Simulation summary

[scalar-relativistic CCSD(T)] isolated system of one neutral rhodium atom and one neutral indium atom, head-on approach along the lowest potential curve found, at the stated c.m. energy (remark: not checked against measurements): r_min(E = 1 eV) = 1.932 angstrom, r_min(E = 3 eV) = 1.849 angstrom, r_min(E = 10 eV) = 1.683 angstrom, r_min(E = 30 eV) = 1.475 angstrom, r_min(E = 100 eV) = 1.208 angstrom, r_min(E = 300 eV) = 0.951 angstrom
[scalar-relativistic Hartree-Fock] isolated system of one neutral cesium atom and one neutral rhenium atom, head-on approach along the lowest potential curve found, at the stated c.m. energy (remark: not checked against measurements): r_min(E = 300 eV) = 1.027 angstrom, r_min(E = 1000 eV) = 0.765 angstrom, r_min(E = 3000 eV) = 0.562 angstrom
[scalar-relativistic PBE0] isolated system of one neutral gallium atom and one neutral germanium atom, head-on approach along the lowest potential curve found, at the stated c.m. energy (remark: not checked against measurements): r_min(E = 1 eV) = 1.812 angstrom, r_min(E = 3 eV) = 1.701 angstrom, r_min(E = 10 eV) = 1.496 angstrom, r_min(E = 30 eV) = 1.263 angstrom, r_min(E = 100 eV) = 1.006 angstrom, r_min(E = 300 eV) = 0.798 angstrom
[scalar-relativistic CCSD(T)] an isolated pair of neutral Na and Cs atoms, lowest electronic state found, head-on collision, by centre-of-mass energy (remark: not checked against measurements): r_min(E = 1 eV) = 2.434 angstrom, r_min(E = 3 eV) = 2.102 angstrom, r_min(E = 10 eV) = 1.725 angstrom, r_min(E = 30 eV) = 1.378 angstrom, r_min(E = 100 eV) = 1.023 angstrom, r_min(E = 300 eV) = 0.773 angstrom
[scalar-relativistic PBE0] isolated system of one neutral calcium atom and one neutral cesium atom, head-on approach along the lowest potential curve found, at the stated c.m. energy (remark: not checked against measurements): r_min(E = 1 eV) = 2.927 angstrom, r_min(E = 3 eV) = 2.392 angstrom, r_min(E = 10 eV) = 1.930 angstrom, r_min(E = 30 eV) = 1.561 angstrom, r_min(E = 100 eV) = 1.185 angstrom, r_min(E = 300 eV) = 0.883 angstrom
[scalar-relativistic LDA] isolated system of one neutral niobium atom and one neutral silver atom, head-on approach along the lowest potential curve found, at the stated c.m. energy (remark: not checked against measurements): r_min(E = 1000 eV) = 0.688 angstrom, r_min(E = 3000 eV) = 0.487 angstrom
[scalar-relativistic ωB97M-V] isolated system of one neutral fluorine atom and one neutral tungsten atom, head-on approach along the lowest potential curve found, at the stated c.m. energy (remark: not checked against measurements; lacks spin-orbit coupling, which matters here): r_min(E = 1 eV) = 1.411 angstrom, r_min(E = 3 eV) = 1.366 angstrom, r_min(E = 10 eV) = 1.260 angstrom, r_min(E = 30 eV) = 1.105 angstrom, r_min(E = 100 eV) = 0.891 angstrom
[scalar-relativistic LDA] isolated system of one neutral gallium atom and one neutral osmium atom, head-on approach along the lowest potential curve found, at the stated c.m. energy (remark: not checked against measurements): r_min(E = 300 eV) = 0.883 angstrom, r_min(E = 1000 eV) = 0.662 angstrom, r_min(E = 3000 eV) = 0.489 angstrom
[scalar-relativistic MP2] an isolated pair of neutral Mn and Kr atoms, lowest electronic state found, head-on collision, by centre-of-mass energy (remark: not checked against measurements): r_min(E = 1 eV) = 2.453 angstrom, r_min(E = 3 eV) = 2.035 angstrom, r_min(E = 10 eV) = 1.642 angstrom, r_min(E = 30 eV) = 1.331 angstrom, r_min(E = 100 eV) = 1.039 angstrom, r_min(E = 300 eV) = 0.803 angstrom
[scalar-relativistic PBE0] isolated system of one neutral beryllium atom and one neutral sulfur atom, head-on approach along the lowest potential curve found, at the stated c.m. energy (remark: not checked against measurements): r_min(E = 1 eV) = 1.323 angstrom, r_min(E = 3 eV) = 1.264 angstrom, r_min(E = 10 eV) = 1.131 angstrom, r_min(E = 30 eV) = 0.923 angstrom, r_min(E = 100 eV) = 0.633 angstrom, r_min(E = 300 eV) = 0.4327 angstrom
[scalar-relativistic PBE0] an isolated pair of neutral Be and V atoms, lowest electronic state found, head-on collision, by centre-of-mass energy (remark: not checked against measurements): r_min(E = 1000 eV) = 0.285 angstrom, r_min(E = 3000 eV) = 0.1658 angstrom
[scalar-relativistic PBE0] isolated system of one neutral chlorine atom and one neutral titanium atom, head-on approach along the lowest potential curve found, at the stated c.m. energy (remark: not checked against measurements): r_min(E = 1 eV) = 1.633 angstrom, r_min(E = 3 eV) = 1.568 angstrom, r_min(E = 10 eV) = 1.422 angstrom, r_min(E = 30 eV) = 1.211 angstrom, r_min(E = 100 eV) = 0.931 angstrom, r_min(E = 300 eV) = 0.707 angstrom